Simulation summary

LDA run on K2HgSiS2Se2 (space group C2) finished: ΔH_f = -0.87 eV per atom
r²SCAN run on chalcopyrite zinc tin phosphide, uniaxial strain ε = +3% along [110] finished: energy relative to the unstrained structure = 6.839 meV per atom, axial stress under uniaxial loading (tensile positive) = 3.180 GPa